1. ScMg4 (I4/m): DFT (PBEsol) ρ 2.086 g/cm^3, average nearest-neighbour interatomic distance 3.076 Å, unit-cell edge length a 6.929 Å, c-axis lattice parameter 4.714 Å, mean bond length between the Mg site and its 12 nearest neighbours 3.178 Å